First-principles data

CoFeMn2 (I-4m2, #119)
functional: GGA-PBEsol
remark: doubtful
net magnetic moment: 0.14 μB per atom

Co5Ga (C2/m, #12)
functional: v2-sregTM
net magnetic moment: 1.31 μB per atom

MnSbTe(001) surface (P2_1/c, #14), 5.9-Å-thick slab
functional: BEEF-vdW
net magnetic moment: 0.84 μB per atom

brannerite-type O6Ti2U(010) surface, 5.6-Å-thick slab
functional: GGA-PBEsol
net magnetic moment: 0.22 μB per atom

CrIr3(111) surface (Pm-3m, #221), 4.4-Å-thick slab
functional: r²SCAN
net magnetic moment: 0.53 μB per atom

Ga2Mn2Se5 (P-3m1, #164)
functional: rVV10
remark: not the ground state
net magnetic moment: 1.05 μB per atom

Mg4MnSTe4(100) surface (I-4, #82), 19.7-Å-thick slab
functional: HISS
net magnetic moment: 0.50 μB per atom

AlMnPtRh(110) surface (F-43m, #216), 8.6-Å-thick slab
functional: GGA-PBEsol
net magnetic moment: 1.07 μB per atom

MnN3Zn2(100) surface (Cmc2_1, #36), 4.7-Å-thick slab
functional: r²SCAN
remark: not the ground state
net magnetic moment: 0.33 μB per atom

CoAs2O6 (P-31m), (11-20) surface, 7.2 Å film
functional: HSE
remark: not the ground state
net magnetic moment: 0.33 μB per atom

KTi3O6 (P21/m)
functional: DFT-LDA
net magnetic moment: 0.04 μB per atom

Cl6CrNaTl2(10-10) surface (P-3m1, #164), 11.9-Å-thick slab
functional: HSE
net magnetic moment: 0.30 μB per atom